1. B19 VPt [Pmma]: DFT (r2SCAN) maximum local moment m_max 1.39 μ_B, saturation magnetic polarisation J_s 0.00 T, abs(P(E_F)) 0.0 %, energy advantage of parallel spin alignment over the best alternative arrangement -113 meV per magnetic atom
2. rhombohedral Fe8Zr3Si [R-3m]: DFT (r2SCAN) maximum local moment m_max 2.67 μ_B, saturation magnetic polarisation J_s 0.00 T, abs(P(E_F)) 0.0 %, energy advantage of parallel spin alignment over the best alternative arrangement -7 meV per magnetic atom